formula & space group & case & method & result \\
\hline
NbRhPt$_{3}$ & Cmcm & (0 0 1)-oriented surface, 7.7 Å thin film & r2SCAN & density of states within about 0.2 eV of the Fermi energy 0.758 states/eV per atom \\
Y$_{2}$ScIn$_{2}$ & P4/mbm & - & MACE-MPA-0 (machine-learned potential) & frequency of the lowest Γ-point optical mode (negative values denote imaginary frequencies) 66.65 cm⁻¹ \\